amorphous InGaZnO_x (In/Ga/Zn molar ratio 1/1/2), O atom (bonded to 1 Ga and 2 Zn; 3.73 Å from the defect) at interstitial H (charge +1; as a hydroxyl; nearest metals Ga at 2.4 Å, Zn at 2.5 Å, Ga at 2.7 Å, Zn at 2.8 Å and In at 2.9 Å)
functional: LAK on r2SCAN geometries
remark: such values missed their lab check; a learned potential made the glass
C_Q(¹⁷O): 4.32 MHz

ZrHfO₄ (space group Pc, monoclinic), Ta–Al complex (Ta_Hf–Al_Zr), polar orthorhombic phase, Hf and Zr in alternate (001) planes, charge -1, spin 1/2, about C1 symmetry, nucleus: Zr with 7 O at 2.05 to 2.31 Å, 3.43 Å from the atom with the most spin
functional: r2SCAN on HSE06 geometries
N↑ − N↓ in the atom's Voronoi cell: 0.009 electrons

β-Ga₂O₃, Ba substituting for Ga, charge state q = -1, on a Ga lattice site with tetrahedral coordination
functional: HSE06 (partly with r2SCAN force constants) + T-matrix
remark: not checked against measurements; the defect's scattering is probably a little low; a charged defect's resonance can depend on the cell's size
f_res,min from the phonon scattering phase shifts, sharp or broad resonance: 1.8 THz

α-cristobalite SiO2(101) with 4.9 single silanols per nm², band of the symmetric La-O stretch of OH bonded to La (one mode per cell) at the reacting site before the step La-O-H* + Hf(NMe2)4 → La-O-Hf(NMe2)3* + HNMe2 (earlier: LaCp3 binds at O-H and loses Cp as CpH, then H2O replaces the grafted group's Cp with OH, releasing CpH (twice)), 1.6 nm² cell
functional: r2SCAN+rVV10
remark: such values missed their lab check in r2SCAN+rVV10; other bonds also changed, which the equation doesn't show; less sure, as it couples to atoms that were held
harmonic frequency: 505 1/cm
harmonic wavenumber ν̃ of the deuterated analogue (D instead of H): 496 1/cm

HCOO adsorbed at Ru(0001) with 3.1 nm⁻² of pre-adsorbed Me-amd, 1.59 nm² cell, Me-amd: N,N'-dimethylacetamidinate
functional: rev-vdW-DF2
remark: this method missed its lab check on clean surfaces
formation energy relative to H₂O(g), CH₄(g) and H₂(g): 0.97 eV

cubic Y₂O₃, N–N complex (N_O–N_O), charge +3, spin 1/2, about C1 symmetry, nucleus: O with 4 Y at 2.27 to 2.33 Å, 2.96 Å from the atom with the most spin
functional: PBEsol on HSE06 geometries
¹⁷O Fermi contact term: -1.64 MHz
uniaxial hyperfine constant b of the oxygen-17 nucleus (A∥ = a + 2b): -1.30 MHz
electric quadrupole interaction constant eQV_zz/h of O-17: 1.16 MHz
N↑ − N↓ in the atom's Voronoi cell: 0.008 electrons

zinc-blende SiGe, O–vacancy complex (Oᵢ–V_Ge), ordered alloy, total magnetic moment 1 μB for q = -1 and 0 μB for q = -2
functional: HSE06
remark: the same atoms are lower as another defect; such barriers missed their lab check, and real ones can be far lower
ΔE_b for electron capture, q = -1 (classical, from potential energy curves along the configuration coordinate): 0.02 eV
electron capture barrier from Marcus theory (initial charge state -1): 0.02 eV
Marcus activation energy for hole capture by the defect in charge state -2: 0.74 eV

wurtzite GaN, Fe–Be complex (Fe_Ga–Be_Ga), spin-5/2 center with charge -1 and roughly C1 symmetry
functional: r2SCAN on HSE06 geometries
total spin population on the Be atoms: 0.01 electrons
total spin population on the Fe atoms: 3.99 electrons
total spin population on the Ga atoms: 0.12 electrons
total spin population on the N atoms: 0.87 electrons

monoclinic HfO₂, space group P21/c, doped with europium (6.25% of cation sites) and containing 1.56% compensating oxygen vacancies, fully relaxed, single Hf₃₀Eu₂O₆₃ SQS
functional: r2SCAN+rVV10
remark: not checked against measurements
energy relative to the polar orthorhombic Pca2_1 phase: -27.7 meV per formula unit

vapor-phase oxidative addition (OA) step RuH₂(PF₃)₃ + SiH₂Cl₂ → RuH₂(SiH₂Cl)Cl(PF₃)₃
functional: ωB97X-D3(BJ)
Hirshfeld charge of Ru in the first reactant: 0.06 e
bond distance d(Si–Cl) (reactant 2, reacting bond): 2.04 Å
MBO of the reacting Si–Cl bond in reactant 2: 1.18
Hirshfeld charge on Si in the second reactant: 0.35 e

amorphous InGaZnO_x (In/Ga/Zn molar ratio 1/4/1), In atom (bonded to 4 O; to 5 O without the defect; 3.95 Å from the defect) at an O vacancy holding two H (charge +2; as one H on metal and a hydroxyl; the missing O was bonded to 3 Ga; nearest metals Ga at 1.5 Å, Zn at 2.9 Å, Ga at 3.0 Å, Ga at 3.0 Å and Ga at 3.0 Å)
functional: LAK on r2SCAN geometries
remark: such values missed their lab check, which had only other elements; a learned potential made the glass; includes a lasting rearrangement of the glass
quadrupole coupling constant C_Q of ¹¹⁵In: 365 MHz

amorphous Ga-Zn oxide (Ga:Zn = 1:1), O atom (bonded to 1 Ga and 2 Zn at 1.78 to 1.92 Å), defect-free, quenched sample 4
functional: r2SCAN with semicore states
remark: such values missed their lab check; a learned potential made the glass; the sign means little, as η is near 1
C_Q(¹⁷O): 3.80 MHz

diffusion of the O interstitial or interstitialcy along the (11-21) twin boundary in WC-type TaN
functional: r2SCAN
remark: not checked against measurements
defect segregation energy, E_seg, from the TaN bulk to the boundary (negative for attraction): -1.24 eV

one S atom on free-standing graphene with a four-atom hole (one C and its three neighbours), in its as-landed position
functional: r2SCAN+rVV10
highest harmonic wavenumber of the guest with the sheet frozen: 590 1/cm
frozen-sheet ν̃_harm of the 2nd highest guest mode: 505 1/cm
3rd highest harmonic vibrational frequency of the guest (sheet fixed): 146 1/cm

wurtzite AlN (space group P63mc), Re on Al's site, charge -1, spin 5/2, about C3v symmetry, nucleus: N with 4 Al at 1.89 to 1.90 Å, 3.26 Å from the atom with the most spin
functional: HSE06
¹⁴N isotropic hyperfine coupling constant: 1.73 MHz
nitrogen-14 anisotropic hyperfine parameter (A∥ − a)/2: 0.28 MHz
e²Qq/h (¹⁴N): -0.11 MHz
η_Q: 0.00
N↑ − N↓ in the atom's Voronoi cell: 0.026 electrons
site-projected net spin of s character (PAW sphere): 0.003 electrons

HfO₂/SiO₂/strained-Si₀.₅Ge₀.₅(001) stack (Si in-plane lattice parameter), Si dangling bond (backed by one Ge, one O and one Si) (charge -1; at the Si0.5Ge0.5/SiO2 interface at the channel's lower face; nearest its centre are Si at 0.0 Å, O at 1.7 Å and Si at 2.4 Å) in a stack
functional: PBEsol on HSE06 geometries
remark: atoms' shifts narrowly missed their lab check; one small model of the interface; the alloy is an ordered stand-in
defect-induced initial-state Si 2p CLS of a single atom at 0.0 Å from the centre of the defect: -1.00 eV
defect-induced initial-state O 1s CLS of a single atom at 1.7 Å from the centre of the defect: -0.64 eV
defect-induced initial-state Si 2p CLS of a single atom at 2.4 Å from the centre of the defect: -0.46 eV
defect-induced initial-state Ge 2p CLS of a single atom at 2.5 Å from the centre of the defect: -0.50 eV
defect-induced initial-state Si 2p CLS of a single atom at 3.3 Å from the centre of the defect: -0.35 eV
defect-induced initial-state O 1s CLS of a single atom at 3.8 Å from the centre of the defect: 0.00 eV

cleavage of the Si–Ge bond by aqueous OH⁻ in the Si(SiH₃)₂(OH)-GeH₃ cluster model of SiGe, associative pathway, 3 additional explicit waters, etchant concentration 1 mol/L
functional: r2SCAN-D4/SMD//B3LYP-D4
remark: this method missed its lab check
relative Gibbs energy of the pre-reactive complex (25 °C, separated reactants as zero): -22.8 kJ/mol
first transition-state free energy with respect to infinitely separated reactants (silicon–oxygen bond formation and hydrogen transfer, 25 °C): 29.3 kJ/mol
Gibbs free energy of the first intermediate (adduct) relative to the separated reactants at 25 °C: 4.6 kJ/mol
G_rel of intermediate 2 after bond scission and attachment of a new group to the center (25 °C, reference: separated reactants): -20.1 kJ/mol
ΔG(separated reactants → H-transfer TS3) at 25 °C: -14.2 kJ/mol
relative Gibbs energy of the post-reaction complex (25 °C, separated reactants as zero): -79.9 kJ/mol

4H-SiC (space group P63mc), Si on C's site next to vanadium (V, which isn't a vacancy) on Si's site, 4H polytype, charge -1, spin 1, on the quasi-cubic site of C and the quasi-cubic site of Si, about C3v symmetry, nucleus: V with 4 C at 2.00 to 2.42 Å and 4 Si at 2.28 to 2.65 Å, part of the defect and with the most spin
functional: HSE06
N↑ − N↓ in the atom's Voronoi cell: 1.720 electrons
site-projected net spin of s character (PAW sphere): 0.015 electrons
p contribution to the site's PAW-sphere spin magnetisation: 0.010 electrons
d-projected spin magnetization within the atom's PAW sphere: 1.641 electrons

gaseous MgCp(iPr), name: (cyclopentadienyl)(isopropyl)magnesium
functional: binary-encounter-Bethe (BEB) theory on G0W0 levels//ωB97X-D3(BJ)
remark: not checked against measurements
total electron-impact ionization cross section at 10 eV: 0.809 Å²
total electron-impact ionization cross section at 12 eV: 2.10 Å²
total electron-impact ionization cross section at 15 eV: 4.90 Å²
total electron-impact ionization cross section at 20 eV: 10.4 Å²
total electron-impact ionization cross section at 30 eV: 18.0 Å²
total electron-impact ionization cross section at 50 eV: 23.6 Å²

hydroxylated α-Al2O3(0001), with 15.3 bridging OH per nm², O atom (in C4H13AlNO; bonded to H and Al; accepting an H bond from O) of the adsorbed product of the step O-AlH2(NEtMe2)* + H2O → O-AlH(OH)(NEtMe2)* + H2 (earlier: AlH3(NEtMe2) binds at O-H and loses H as H2), coverage 0.73 per nm²
functional: HSE06 ΔSCF on r2SCAN+rVV10 geometries
remark: its lab check passed, but had no case like this; the product may have lower forms
E_B(O 1s) (adsorbate-free surface E_vac = 0, calibrated to one experimental line): 534.77 eV
ΔBE(O 1s) vs. the substrate peak: 0.61 eV

Rh(CH₂CHCH₂)₃* → Rh(CH₂CHCH₂)₂* + CH₂CHCH₂* on CO-precovered Rh(111) (7.6 CO/nm²), surface cell area 1.57 nm²
functional: harmonic transition-state theory on r2SCAN+rVV10//rev-vdW-DF2
remark: the same calculation in rev-vdW-DF2 missed its lab check on clean surfaces' barriers; an adsorbed state may be short-lived; the path may rise further; only an estimate, as no saddle converged; the slab's lower magnetic state isn't used; may be too fast, as any rise to the separated fragments isn't counted
log₁₀ of the forward rate constant k_f (s⁻¹) at 200 °C: 9.6
log₁₀ of the forward rate constant k_f (s⁻¹) at 300 °C: 10.1
log₁₀ of the forward rate constant k_f (s⁻¹) at 400 °C: 10.5

NH₃-assisted aqueous H₂O₂ oxidation of Si-H in the Si(SiH₃)F₂-H model cluster of silicon, stepwise oxidation by 1 molar preassociated etchant with 3 added explicit waters
functional: DLPNO-CCSD(T)/CBS//B3LYP-D4 plus ωB97M-V/SMD solvation
remark: this method missed its lab check
activation free energy at 25 °C (largest rise from the reactants or any earlier minimum, on or off the pathway): 50.8 kJ/mol
log₁₀(k_TST/s⁻¹) per bond (25 °C, [preassociated etchant] = 1 M): 3.9

the reaction C2* → 2 C* on Al/Co-terminated CoAl(110)
functional: harmonic transition-state theory on rev-vdW-DF2
remark: this method missed its lab check on barriers; the saddle has no imaginary mode on a rigid slab; the surface itself rearranges
base-10 logarithm of the per-site reverse rate constant in s⁻¹ at 300 °C and unit coverages: -1.2

amorphous In-Zn oxide (In:Zn = 5:1), O atom (bonded to 3 In and 1 Zn; 3.81 Å from the defect) at an O vacancy holding two H (charge +2; as one H on metal and a hydroxyl; the missing O was bonded to 2 In and 1 Zn; nearest metals Zn at 1.8 Å, In at 2.2 Å, In at 2.5 Å, In at 3.4 Å and In at 3.4 Å)
functional: HSE06 on r2SCAN geometries
remark: such values missed their lab check; a learned potential made the glass
C_Q(¹⁷O): 3.50 MHz

fluorine substituting for oxygen in amorphous InGaZnO₄ generated with a cooling rate of 3 K/ps, host O site with Zn/Ga/In/In neighbours originally at 1.96/2.02/2.19/2.26 Å
functional: DD-PBE0
remark: a learned potential made the glass; not checked against measurements; one site in one model
Fermi level, counted upwards from the conduction band minimum, at which the ion takes two electrons and parts into a neutral O vacancy and a distant ion (charge +1): 0.31 eV

H₂PO₄⁻ pathway for Si–N cleavage of the SiO_xN_y model cluster Si(OSiH₃)₂(NH₂)-NHSiH₃ in water, associative pathway, 3 additional explicit waters, etchant concentration 1 mol/L
functional: ωB97M-V/C-PCM//B3LYP-D4
remark: this method missed its lab check; probably overstates the barrier, as another protonated group would leave first; ωB97M-V's Si-N barriers are far below those from measured etch rates
maximum Gibbs energy rise from the reactants or any minimum to a later transition state at 25 °C: 46.5 kJ/mol
log10 k (Eyring, per bond, k in s⁻¹, 25 °C, 1 M etchant): 4.7

hexagonal Pd₂Si (space group P6̄2m, hexagonal), Ag substituting for Si, lowest-energy inequivalent site
functional: r2SCAN
net Bader charge of silver: 0.04 e
local magnetic moment on Ag: 0 μB
relaxation volume: 8.3 Å³
shortest silver-palladium distance: 2.62 Å
shortest silver-silicon distance: 3.20 Å

monoclinic ZrO₂ (space group P2₁/c, monoclinic), vacancy–Ga complex (V_O–Ga_Zr), charge -2, spin 1/2, on the O site with 3 Zr at a mean 2.09 Å, about C1 symmetry, nucleus: Zr with 7 O at 2.09 to 2.27 Å, 3.36 Å from the atom with the most spin
functional: r2SCAN on HSE06 geometries
N↑ − N↓ in the atom's Voronoi cell: 0.087 electrons

an extra Ir atom in borosilicate glass with four B to 15 Si, charge +3, Fermi level at mid-gap, mean over cells' lowest sites
functional: PBEsol on r2SCAN geometries
remark: not checked against measurements; the glass is a bond-switching model
formation energy in the Ir-rich limit (bulk Ir reference): 11.78 eV
solution energy relative to an isolated Ir atom: 3.40 eV

hydroxylated wurtzite ZnO(0001), with 5.6 bridging OH per nm², ordered monolayer of the silanetriol C4H12O3Si (O-H* + R-Si(OH)3 → O-Si(OH)2R* + H2O, R = butyl), 2-molecule cell, 3.7 molecules/nm²
functional: rev-vdW-DF2
remark: this kind of calculation missed its lab check; the polar slab has an unscreened field; such changes were mostly too negative; the silanes aren't cross-linked; protons moved, so the layer isn't quite the equation's product; includes a rearrangement of the surface
work function change upon coating (vacuum level shift, no band bending): 2.06 eV

amorphous In-Ga-Zn oxide (In:Ga:Zn = 4:1:1), O atom (bonded to 4 In; 3.36 Å from the defect) at an O vacancy with one H 2.6 Å away (charge -1; as H on metal; the missing O was bonded to 3 In and 1 Zn; the metals nearest to the vacant site are Ga at 1.7 Å, In at 1.7 Å, In at 2.5 Å, In at 2.9 Å and Zn at 3.2 Å)
functional: r2SCAN
remark: not checked against measurements; a learned potential made the glass; metals trap two of the electrons, and in HSE06 such forms are almost never as stable as charge +1; without the cell's charged background, about 0.2 eV higher per unit of positive charge; with the core hole its sign may differ
initial-state oxygen 1s core-electron binding energy minus its mean value in the film without defects: -0.24 eV
initial-state O 1s core-level binding energy shift relative to the same atom in the defect-free structure: 0.00 eV

cubic TiRu (space group Pm3̄m, cubic), Y diffusion by exchange with a vacancy, Y substituting for Ru together with an Ru vacancy as the initial state, whose lowest-energy solute-vacancy complex places Y on an Ti site
functional: PBEsol on r2SCAN geometries
remark: not checked against measurements; a structure wasn't relaxed in its final electronic state; an upper bound; activation energies built on it missed their lab check
migration energy for three-dimensional diffusion: 4.44 eV
highest saddle-point energy for solute jumps, relative to the most stable solute–vacancy pair: 1.70 eV